Simulation summary

At the PBEsol+SOC level, CuKS3U (Cmcm) (+1% uniaxial strain along [001]) shows a net magnetic moment μ of 0.3 μB per atom. At the r²SCAN+rVV10 level, AlInY (P-62m) (on the lattice of InYZn) shows a mean density of states in a window of roughly ±0.2 eV centred on E_F of 0.539 states/eV per atom. At the HSE06 level, AgOY3 (P4/mbm) (on the lattice of Y3CuO) shows a calculated band-gap energy of 0.0 eV. At the r²SCAN0 level, Cl2O2Se (Fdd2) shows a calculated smallest valence-to-conduction band gap at the same k-point of 5.119 eV. According to rVV10, C10H8Br2Cl2N2Pd (P-1) (at 2 GPa) has a calculated band-gap energy of 2.1 eV. At the M06-SX level, Bi2Ge3O9 (P63/m) (+0.5% biaxial strain in the (0001) plane) shows a calculated band-gap energy of 4.9 eV. According to HSE06, CaCu4LaMg4 (P-1) has a mean density of states in a window of roughly ±0.2 eV centred on E_F of 0.443 states/eV per atom. According to r²SCAN+D3(BJ), As2F2O6Ti (P-3m1) has a formation energy of -2.1 eV per atom. At the PBEsol level, Mn2Ni2PdPt (P4/mmm) (at 4 GPa) shows a net magnetic moment μ of 1.5 μB per atom. According to PBEsol+DMFT, Ti6IrCo (I4/mmm) (+6.75% shear strain between [110] and [001]) has a largest lasting magnetic moment of any d shell in the paramagnetic regime of 0.491 μ_B, a largest instantaneous d-electron local moment of 1.673 μ_B and a QP mass enhancement of 1.339. At the LDA level, Y7LuC3N (R3m) (at 4.5 GPa) shows a calculated band-gap energy of 0.0 eV. At the r2SCAN level, F6MoTl (R-3) (remark: doubtful: it relaxed to a cell whose proportions differ from the given one's by over 8%) shows a mean density of states in a window of roughly ±0.2 eV centred on E_F of 0.670 states/eV per atom, a spin polarization P close to the Fermi level of 100 % and a highest spin moment of any atom of 0.640 μ_B. According to r²SCAN+rVV10, AlAuOSe (P4/nmm) has a calculated density of 8.476 g/cm^3, an average nearest-neighbor distance of 2.345 Å, a lattice parameter along the a axis of 3.638 Å, a c-axis length of 9.444 Å and a mean Au-site bond distance (CN = 8) of 2.712 Å. At the HSE06 level, Cl3Cs2I3Ti (Fmm2) shows a calculated smallest valence-to-conduction band gap at the same k-point of 1.964 eV. At the LDA level, C4F6 (R-3m) (at 6 GPa) (remark: doubtful) shows a hole effective mass m_h* harmonically averaged over directions of 4.375 m₀. According to OFR2, Ni2In-type CaH2 (P63/mmc) (started as P63/mmc) has a formation energy of -0.6 eV per atom. Experimentally, CaH2 (Pnma) has a formation enthalpy of -186.2 kJ/mol (298 K).